Calculated properties

rhombohedral KPrTe₂(0001) on InSe(0001) (P6₃/mmc) | r2SCAN+rVV10 with HSE06 band edges (remark: 4f levels left out) | valence band offset Ev(KPrTe₂) − Ev(InSe) 1.66 eV | conduction band offset Ec(KPrTe₂) − Ec(InSe) 2.14 eV
cubic InAs(110) on orthorhombic BiInO₃(010) | r2SCAN+rVV10 with HSE06 band edges | valence band offset Ev(InAs) − Ev(BiInO₃) 1.78 eV | conduction band offset Ec(InAs) − Ec(BiInO₃) -1.77 eV
cubic Si(100) on tetragonal BiOCl(001) | r2SCAN+rVV10 with HSE06 band edges | valence band offset Ev(Si) − Ev(BiOCl) 3.36 eV | conduction band offset Ec(Si) − Ec(BiOCl) 1.11 eV
B1 LiF(100) on cubic Si(111), coincidence cell 2 | r2SCAN+rVV10 with HSE06 band edges | valence band offset Ev(LiF) − Ev(Si) -5.95 eV | conduction band offset Ec(LiF) − Ec(Si) 4.78 eV